Computed values

Formula & Symmetry & Theory & Result \\
\hline
monoclinic N$_{4}$Sr$_{3}$U & #13 & r2SCAN & ⟨q$_{Bader}$⟩(Sr) 1.44 e; ⟨q$_{Bader}$⟩(U) 2.45 e; ⟨q$_{Bader}$⟩(N) -1.69 e \\
cubic CuIrMgZr & #216 & r2SCAN & ⟨q$_{Bader}$⟩(Mg) 1.59 e; ⟨q$_{Bader}$⟩(Zr) 1.63 e; ⟨q$_{Bader}$⟩(Ir) -2.44 e; ⟨q$_{Bader}$⟩(Cu) -0.78 e \\